First-principles data

r²SCAN gives the H-decorated V_O near the interface between the (001) face of monoclinic HfO2 and amorphous SiO2 (0.6 Å into the a-SiO2 from interface 1) (remark: one site in one model; its rebonding leaves an atom further out short of a bond; the same calculation in HSE06 missed its lab check) an E(+1/-1) − E_v, m-HfO2 of 4.02 eV.